Simulation summary

compound  system  functional  remark  initial-state O 1s binding energy relative to the average for oxygen in the defect-free film [eV]  initial-state O 1s core-level shift (CLS) from the same atom's binding energy in the pristine structure [eV]
non-crystalline In-Ga oxide of metal composition In:Ga = 1:2  O atom (bonded to 2 In and 2 Ga; 2.22 Å from the defect) at an O vacancy (charge +2; the missing O was bonded to 2 In and 1 Ga; nearest metals Ga at 2.1 Å, In at 2.4 Å, In at 2.7 Å, Ga at 3.0 Å and Ga at 3.4 Å)  r2SCAN  not checked against measurements; a learned potential made the glass; without the cell's charged background, about 0.2 eV higher per unit of positive charge; with the core hole its sign may differ  0.68  0.81
Ga2O3 with an amorphous structure  O atom (bonded to 3 Ga; 2.99 Å from the defect) at an O vacancy holding one H (charge +1; as H on metal; the missing O was bonded to 3 Ga; nearest metals Ga at 1.8 Å, Ga at 1.8 Å, Ga at 2.6 Å, Ga at 3.1 Å and Ga at 3.4 Å)  r2SCAN  not checked against measurements; a learned potential made the glass; without the cell's charged background, about 0.2 eV higher per unit of positive charge; with the core hole its sign may differ  0.29  0.15